Simulation summary

Crystal, Method, Work of separation [J/m2], Closest atomic contact across the interface [Å], Interfacial dipole [eV]
monoclinic Bi2In4S9(100)/orthorhombic SiS2(010) stack, r2SCAN+rVV10, 0.14, 3.48, 0.33